Compound & Space group & System & experiment & Method & Remark & Result \\
\hline
WMoS$_{2}$Te$_{2}$ & No. 8 & +1.5% biaxial strain in the (100) plane, other dimensions held & - & HSE06@PBE & - & calculated band gap 1.12 eV \\
NaLiSO & No. 156 & - & - & PBE & - & electron effective mass 0.56 electron masses \\
ScGaO$_{3}$ & No. 148 & on the lattice of InGaO3 & - & HSE06 & - & calculated band gap 5.52 eV \\
La$_{2}$RuVO$_{6}$ & No. 123 & at 7.5 GPa & - & SevenNet-l3i5 (machine-learned potential) & - & volume 12.1 Å³ per atom \\
Si$_{2}$GeSn & No. 156 & +3% uniaxial strain along [11-20] & - & LDA & - & density of states within about 0.2 eV of the Fermi level 0.083 states/eV per atom; energy relative to the unstrained cell 6.239 meV/atom; uniaxial stress, positive in tension 2.910 GPa \\
InNbO$_{4}$ & No. 119 & on the lattice of ScNbO4 & - & PBEsol0 & - & calculated smallest direct gap 4.623 eV \\
LaCu$_{2}$ & No. 191 & - & - & PET-OMat-S (machine-learned potential) & - & lowest optical phonon at the zone centre (negative if imaginary) 116.9 cm⁻¹ \\
Sc$_{2}$InN$_{3}$ & No. 139 & - & - & AM05 & doubtful: it includes the strain energy of another functional's geometry & formation energy -1.19 eV per atom \\
MoRh & No. 65 & on the lattice of MoAg & - & PBE & - & density of states within about 0.2 eV of the Fermi level 1.337 states/eV per atom; mean Fermi velocity 4.128 10⁵ m/s \\
SnMoSe3Te & P3m1 & - & - & rev-vdW-DF2 & - & volume 24.6 Å³ per atom \\
Mn2Fe2Co & Cm & +3.6% biaxial strain in the (001) plane & - & PBEsol & doubtful & longest distance from Fe to its first shell of neighbours 2.518 Å; strain normal to the (001) plane -2.144 % \\
PbGeSi2O8 & P3m1 & - & - & PBEsol & - & hole mass (harmonic mean over directions) 2.723 m_e \\
rock-salt HfB & - & - & - & TPSS & - & density of states within about 0.2 eV of the Fermi level 0.550 states/eV per atom; mean Fermi velocity 6.824 10⁵ m/s \\
Ag$_{2}$In$_{3}$ & No. 12 & at 0.5 GPa & - & PBEsol & - & lattice constant a 5.699 Å; lattice constant b 3.225 Å; lattice constant c 11.54 Å; density 8.898 g/cm³; mean distance to the nearest neighbour 2.892 Å \\
CdZnAl4O8 & Cm & - & - & SevenNet-0 (machine-learned potential) & - & bulk modulus 166 GPa \\
β-Ge3N4 & P63/m & +0.5% biaxial strain in the (0001) plane & - & HSE06@PBE & - & calculated smallest direct gap 3.483 eV \\
wurtzite InAs & No. 186 & -1% biaxial strain in the (11-20) plane & - & PBEsol & - & lowest optical phonon at the zone centre (negative if imaginary) 33.17 cm⁻¹ \\
MoC & No. 194 & - & - & PBEsol & - & volume 10.3 Å³ per atom \\
Cu$_{3}$BrI$_{2}$ & No. 8 & Cm order & - & PET-MAD-S 1.6 (machine-learned potential) & - & volume 25.7 Å³ per atom \\
Ga$_{6}$PAs$_{5}$ & No. 156 & +1.2% biaxial strain in the (10-10) plane & - & PBEsol & - & calculated band gap 0.37 eV \\
tetragonal PbTiO3 & P4mm & +4.5% uniaxial strain along [110], other dimensions held & - & PBEsol & doubtful & shortest distance from Ti to its first shell of neighbours 1.761 Å \\
AgAu$_{4}$In & No. 187 & - & - & MACE-MPA-0 (machine-learned potential) & - & volume 19.0 Å³ per atom \\
Mn$_{3}$Ga & No. 223 & - & Mn3Ga (D0_22, I4/mmm): saturation moment per atom 0.1 μB & PBE & not the ground state; doubtful & magnetic moment 0.27 μB per atom \\
CrF$_{3}$ & No. 167 & spins alternating (0001) planes & - & rSCAN & doubtful: it includes the strain energy of another functional's geometry & energy relative to the ferromagnetic start -7.24 meV per Cr atom \\